First-principles data

DFT-HSE06 gives Ga2Ti2O7 [#14] a least vertical distance from the electrons' band to the next, near its edge, in HSE06, up to 5 eV of 0.04 eV.
DFT-HSE06 predicts that BaZn2O3 [#36] has a least vertical distance from the electrons' band to the next, near its edge, in HSE06, up to 5 eV of 1.42 eV.